| formula | space group | system | method | remark | result |
|---|---|---|---|---|---|
| iridium(IV) oxide(001) slab | P42/mnm, tetragonal | film thickness 4.7 Å | PBEsol | - | density of states within about 0.2 eV of the Fermi level 1.040 states/eV per atom |
| NaTl-type lithium aluminide | - | - | r2SCAN+D3(BJ) | - | density of states within about 0.2 eV of the Fermi level 0.135 states/eV per atom |
| C3Nb4(11-20) slab | R3m, rhombohedral | film thickness 7.8 Å | PBEsol | - | density of states within about 0.2 eV of the Fermi level 0.722 states/eV per atom |
| WGeSi | - | (110) film, about 12 Å thick | PBE | - | density of states within about 0.2 eV of the Fermi level 0.628 states/eV per atom |
| molybdenum diphosphide(010) slab | Cmc21, orthorhombic | film thickness 16.7 Å | r2SCAN | - | density of states within about 0.2 eV of the Fermi level 0.213 states/eV per atom |
| NbReSi4 | C2/m | (100) surface, 15.8 Å film | PBE | - | density of states within about 0.2 eV of the Fermi level 0.389 states/eV per atom |
| AsAuBiBr | R3m, rhombohedral | atomically thin sheet, 2-layer slab | revPBE+D3(BJ) | - | density of states within about 0.2 eV of the Fermi level 0.147 states/eV per atom |
| elemental iron | Fm-3m, cubic | - | PBE | doubtful | density of states within about 0.2 eV of the Fermi level 1.611 states/eV per atom; mean Fermi velocity 3.764 10⁵ m/s |
| Mo3Ta2W(010) slab | Amm2, orthorhombic | film thickness 9.2 Å | PBEsol | doubtful | density of states within about 0.2 eV of the Fermi level 0.735 states/eV per atom |
| Cu3Au-type Cu3Pd | - | - | PBE | - | density of states within about 0.2 eV of the Fermi level 0.391 states/eV per atom; mean Fermi velocity 6.781 10⁵ m/s |
| eta-Hf3N2(11-20) slab | R-3m, rhombohedral | film thickness 9.6 Å | r2SCAN | - | density of states within about 0.2 eV of the Fermi level 0.435 states/eV per atom |
| NiZn | - | film with its surfaces parallel to the (110) planes, t ≈ 12 Å, outermost Zn atoms replaced with Mn | LDA | doubtful | density of states within about 0.2 eV of the Fermi level 0.547 states/eV per atom |